## Na3Pb2 (space group C2/m), (110) surface, 10.1 Å film
LDA results
surface energy: 0.22 J/m2

## Cd4RbAs3 (space group R-3m), Cs at the Rb position (Cs(Rb)), 1 in 4
LAK results
density of states within about 0.4 eV of the Fermi level: 0.030 states/eV per atom

## SnAuCu(001) (space group I4/mmm), 13.0 Å film
MACE-MPA-0 (machine-learned potential) results
surface energy: 0.50 J/m2

## MgZnO2 (space group P-6m2), (11-20) surface, 5.3 Å film
GGA-PBE results
ionization energy: 4.95 eV